According to ensemble Monte Carlo (on r2SCAN's valleys corrected by HSE06), Ruddlesden-Popper Ba2ZrO4 (I4/mmm) has a μ$_e$ along the field (Monte Carlo, 600 K) of 17 cm²/Vs, an average energy per electron at 600 K in an electric field of 100 kV/cm of 0.079 eV, a mean electron velocity over the first 50 nm of travel (E = 100 kV/cm, T = 600 K) of 0.17 10⁷ cm/s and an electron drift velocity at 100 kV/cm and 600 K of 0.17 10⁷ cm/s.